compound; space group; system; theory; result
1T-zirconium ditelluride; -; +4.5% axial strain in the [11̄00] direction; r²SCAN+D3(BJ); mean lateral strain ε_lat -0.911 %
GaNbO4; I-4; -; evGW0@PBEsol; theoretical direct band gap 7.321 eV
K₂Na₂Mg₃ZnP₄; Fmm2; -; mBEEF; mixing energy relative to KNaMg₂P₂ and KNaZn₂P₂ in the P4mm structure 0.075 meV/atom
Al₂PAs; P3m1; at 0.5 GPa; WC; theoretical energy band gap 1.6 eV
SnHgSe₂; R3m; -; LDA; bulk elastic modulus 22 GPa
MgMn₃SeSTe₂; Pm; using the MgCd₃SeSTe₂ cell parameters; HSE06; theoretical energy band gap 1.6 eV
Cd₅HgS₄Te₂; P1; -; PET-MAD-S 1.6 (machine-learned potential); average volume per atom 28 Å^3/atom
BaPdSiGe₂; I4mm; (100) in-plane biaxial strain of +2%; r²SCAN+SOC; theoretical energy band gap 0.0 eV
HgSiF6; R-3; on the lattice of HgGeF6; r²SCAN; "average nearest-neighbor distance 1.777 Å; average distance from the Si site to its 6 nearest neighbors 1.699 Å"
CaLaNi; I4mm; -; BLYP; average volume per atom 29 Å^3/atom
Sc₂ZrTiCu₈; I4/mmm; -; PBEsol+SOC; "DOS near EF (about ±0.4 eV) 0.449 states/eV per atom; largest local spin magnetic moment μ_spin 0.389 μB; largest magnitude of the atomic orbital moment μL 0.007 μB"
HfZr₃Zn₂; P4mm; -; PBEsol; ΔHf -0.2 eV per atom